Calculated properties

[PBE+D4] SiO2 (I41/amd), nitrogen incorporated on the oxygen sublattice, 25% N-doped: total spin magnetic moment of the cell = 1 Bohr magnetons, largest on-site spin moment = 0.908 Bohr magnetons
[hybrid DFT (HSE06)] Ba3SrNb2O9 (P-3m1), La substituting for Ba (12-fold site), 1 in 6 (remark: doubtful): total spin magnetic moment of the cell = 1 Bohr magnetons, largest on-site spin moment = 0.272 Bohr magnetons
[DFT (PBE)] Ti3Mg2O8 (P63mc), neutral magnesium vacancy (4-fold site), 26-site supercell: total spin magnetic moment of the cell = 2 Bohr magnetons, largest on-site spin moment = 0.523 Bohr magnetons
[DFT (PBEsol)] Ni3TeO6 (R3), tantalum incorporated on the tellurium sublattice, 1 out of 4 (remark: doubtful: the moment doesn't fit the electron count, so bands are partly filled on this k-mesh): total spin magnetic moment of the cell = 8.819 Bohr magnetons, largest on-site spin moment = 1.471 Bohr magnetons
[DFT (PBE)] K2NiF4 (I4/mmm), Cr substituting for Ni, 1 in 4 (remark: doubtful: the moment doesn't fit the electron count, so bands are partly filled on this k-mesh): total spin magnetic moment of the cell = 1.822 Bohr magnetons, largest on-site spin moment = 3.040 Bohr magnetons
[rev-vdW-DF2] 2H-MoSe2, antimony incorporated on the molybdenum sublattice, 1 out of 8: total spin magnetic moment of the cell = 0.996 Bohr magnetons, largest on-site spin moment = 0.235 Bohr magnetons
[PBE+D3(BJ)] GaInSSe (P-6m2), neutral gallium vacancy, 32-site supercell (remark: doubtful): total spin magnetic moment of the cell = 0.330 Bohr magnetons, largest on-site spin moment = 0.021 Bohr magnetons
[DFT (PBE)] LiAuO (Cmme), neutral Li vacancy, 24-atom cell (remark: doubtful): total spin magnetic moment of the cell = 0.013 Bohr magnetons, largest on-site spin moment = 0.002 Bohr magnetons
[DFT (PBEsol)] beta-Ge3N4 (P63/m), neutral Ge interstitial, 28-atom cell (remark: doubtful): total spin magnetic moment of the cell = 0.389 Bohr magnetons, largest on-site spin moment = 0.079 Bohr magnetons
[DFT (PBEsol)] Al5GaP6 (Cm), neutral phosphorus vacancy (site 5 of 6), 36-site supercell (remark: doubtful): total spin magnetic moment of the cell = 0.233 Bohr magnetons, largest on-site spin moment = 0.057 Bohr magnetons
[DFT (r2SCAN)] Ti2CaSrO6 (Cmcm), iron incorporated on the titanium sublattice, 25% Fe-doped: total spin magnetic moment of the cell = 4 Bohr magnetons, largest on-site spin moment = 3.370 Bohr magnetons
[DFT (r2SCAN)] Na14Mn2O9 (P-3), neutral Na vacancy (site 1 of 3), 25-atom cell: total spin magnetic moment of the cell = 9 Bohr magnetons, largest on-site spin moment = 4.355 Bohr magnetons
[PBE+D3(BJ)] 2H-MoS2 (P63/mmc), neutral molybdenum vacancy, 24-site supercell (remark: doubtful: the moment doesn't fit the electron count, so bands are partly filled on this k-mesh): total spin magnetic moment of the cell = 1.835 Bohr magnetons, largest on-site spin moment = 0.244 Bohr magnetons
[DFT (PBEsol)] Fe2TiBa3O9 (P-3m1), neutral iron vacancy (site 3 of 3), 30-site supercell: total spin magnetic moment of the cell = 8 Bohr magnetons, largest on-site spin moment = 2.084 Bohr magnetons
[SCAN] Zn2MgO3 (Imm2), manganese incorporated on the zinc sublattice, 25% Mn-doped: total spin magnetic moment of the cell = 5 Bohr magnetons, largest on-site spin moment = 4.416 Bohr magnetons
[DFT (PBEsol)] BiBa2SbO4Cl2 (Amm2), neutral chlorine vacancy (21-fold site), 30-site supercell: total spin magnetic moment of the cell = 1.001 Bohr magnetons, largest on-site spin moment = 0.039 Bohr magnetons
[DFT (PBEsol)] Al2YLaO6 (R32), cadmium incorporated on the aluminum sublattice, 1 out of 8: total spin magnetic moment of the cell = 1 Bohr magnetons, largest on-site spin moment = 0.119 Bohr magnetons
[PW91] AlGa3P4 (P3m1), silicon incorporated on the gallium sublattice (site 2 of 3), 8.33% Si-doped (remark: doubtful): total spin magnetic moment of the cell = 0.001 Bohr magnetons, largest on-site spin moment = 0.000 Bohr magnetons
[BLYP] LiH2N (C2), sulfur incorporated on the nitrogen sublattice, 1 out of 8: total spin magnetic moment of the cell = 1 Bohr magnetons, largest on-site spin moment = 0.385 Bohr magnetons
[RPBE] ZrO2 (Ccce), N substituting for O, under -3.6% of biaxial strain in the (110) plane, 6.25% N: total spin magnetic moment of the cell = 1 Bohr magnetons, largest on-site spin moment = 0.612 Bohr magnetons
[DFT (PBEsol)] zinc-blende GaAs (F-43m), neutral As vacancy, 32-atom cell (remark: doubtful): total spin magnetic moment of the cell = 0.314 Bohr magnetons, largest on-site spin moment = 0.017 Bohr magnetons
[DFT (r2SCAN)] Si7Ge5N16 (P1), antimony incorporated on the germanium sublattice (site 1 of 5), 1 out of 5: total spin magnetic moment of the cell = 1 Bohr magnetons, largest on-site spin moment = 0.224 Bohr magnetons
[DFT (PBEsol)] AlGaIn3Sb5 (R3m), neutral gallium on the antimony site (site 4 of 5), 40-site supercell (remark: doubtful): total spin magnetic moment of the cell = 0.488 Bohr magnetons, largest on-site spin moment = 0.037 Bohr magnetons
[PBE+D3] pyrargyrite Ag3SbS3, silicon incorporated on the antimony sublattice, 1 out of 4 (remark: doubtful: the moment doesn't fit the electron count, so bands are partly filled on this k-mesh): total spin magnetic moment of the cell = 0.778 Bohr magnetons, largest on-site spin moment = 0.088 Bohr magnetons
[AM05] 3C-AlN, carbon incorporated on the nitrogen sublattice, 1 out of 27: total spin magnetic moment of the cell = 0.999 Bohr magnetons, largest on-site spin moment = 0.281 Bohr magnetons
[DFT (PBEsol)] CoF2 (P42/mnm), neutral cobalt vacancy, 24-site supercell: total spin magnetic moment of the cell = 23 Bohr magnetons, largest on-site spin moment = 2.803 Bohr magnetons
[PBE+D3] SnGe2Si3N8 (C2), gallium incorporated on the silicon sublattice (site 2 of 2), 1 out of 6: total spin magnetic moment of the cell = 1 Bohr magnetons, largest on-site spin moment = 0.606 Bohr magnetons
[DFT (PBEsol)] Sc3InAl2N6 (P3m1), neutral Al vacancy (site 2 of 2), 48-atom cell (remark: doubtful: the moment doesn't fit the electron count, so bands are partly filled on this k-mesh): total spin magnetic moment of the cell = 2.25 Bohr magnetons, largest on-site spin moment = 0.373 Bohr magnetons
[DFT (PBE)] SnC (P63mc), bismuth incorporated on the tin sublattice (site 2 of 2), 1 out of 16 (remark: doubtful): total spin magnetic moment of the cell = 0.001 Bohr magnetons, largest on-site spin moment = 0.000 Bohr magnetons
[DFT (PBE)] B1 PbTe, neutral lead vacancy, 32-site supercell (remark: doubtful): total spin magnetic moment of the cell = 0.459 Bohr magnetons, largest on-site spin moment = 0.029 Bohr magnetons
[DFT (LDA)] Ca2NF (R-3m), neutral calcium vacancy, 28-site supercell: total spin magnetic moment of the cell = 2 Bohr magnetons, largest on-site spin moment = 0.547 Bohr magnetons
[DFT (r2SCAN)] Si6CN7 (P1), two dopants in close proximity (remark: doubtful): total spin magnetic moment of the cell = 2 Bohr magnetons